When Ta(NMe2)5 adsorbed on bare Ru(0001) (coverage 0.99 per nm², intact) is calculated with r2SCAN+rVV10 (remark: at best metastable, as a reacted form is lower in r2SCAN+rVV10), the shortest bond from adsorbate Ta to surface Ru is 2.73 Å, the shortest bond from adsorbate C to surface Ru is 2.43 Å, the shortest bond from adsorbate N to surface Ru is 2.18 Å, the shortest bond from adsorbate H to surface Ru is 1.94 Å, the largest change in Ta-N bond length on adsorption is 0.276 Å and the largest change in C-H bond length on adsorption is 0.033 Å.